At the PBEsol interface lineup with HSE06 bulk band edges including spin-orbit coupling level, the type-A PtSi2/Si interface with a doping concentration of 2.5 × 10²⁰ cm⁻³ shows an energy barrier for electrons of 0.744 eV.

At the DFT code (r2SCAN) level, the La/H/2-layer AlP/GaP(110) heterostructure shows an energy barrier for electrons of 1.04 eV.

At the VASP (PBE) level, the Lu3Si5/Si interface with 1/3 ML Bi in plane 2 and a doping concentration of 3 × 10²⁰ cm⁻³ shows an energy barrier for electrons of -0.0774 eV, a depth of the Fermi level E_F inside the slab's energy bands of 0.077 eV, a log₁₀ ρ_c,n of -9.44 Ω cm² and a log10 of the p-type specific contact resistivity of -8.25 Ω cm².

At the PBEsol interface lineup with HSE06 bulk band edges including spin-orbit coupling level, calcium-first Sc3Si5 on silicon doped at 3 × 10²⁰ per cm³ (2/3 gallium in atomic layer 2) shows an energy barrier for electrons of 0.741 eV.